hybrid DFT (HSE06) gives Pb6SSe4Te (P3m1) (biaxially strained by -2.4% in the (0001) plane) a calculated band-gap energy of 0.41 eV.
hybrid DFT (HSE06) predicts that Sn2Cu3Pd4 (C2/m) (biaxially strained by -2% in the (100) plane) has a calculated band-gap energy of 0.00 eV.
hybrid DFT (HSE06) gives ε-MoO3 (biaxially strained by -0.5% in the (001) plane) a calculated band-gap energy of 3.11 eV. In the lab, unstrained MoO3 (α) shows a band gap of 3.0 eV (approximate, reported values vary from 2.7 to 3.2 eV).
DFT (r2SCAN) gives HfZrCSi (R3m) (on the lattice of HfTaCSi) a calculated band-gap energy of 0.00 eV.
GW (G₀W₀@PBEsol) gives YIn5AlN7 (R3m) a calculated band-gap energy of 1.19 eV.
HSE06+D3 predicts that SO2 (Aea2) (under 6 GPa pressure) has a calculated band-gap energy of 3.56 eV.
r2SCAN+D3(BJ) gives C7H6ClNO2 (P-1) (at 1.5 GPa) (remark: doubtful: the cell isn't fully relaxed) a calculated band-gap energy of 3.67 eV.
LAK gives Al2CuCo (I4/mmm) a calculated band-gap energy of 0.00 eV.